First-principles data

InGaZnO4 with an amorphous structure, In atom (bonded to 5 O; to 6 O without the defect; 2.42 Å from the defect) at an O vacancy holding two H (charge 0; as two H on metals; the missing O was bonded to 3 In and 1 Zn; nearest metals In at 2.1 Å, In at 2.3 Å, Zn at 2.3 Å, In at 2.4 Å and Zn at 2.9 Å)
functional: r2SCAN
remark: not checked against measurements; a learned potential made the glass; includes a lasting rearrangement of the glass; with the core hole its sign may differ
initial-state In 1s binding-energy shift (relative to its element's mean in the defect-free film): 0.37 eV
initial-state In 1s binding-energy shift (relative to the same atom without the defect): 0.46 eV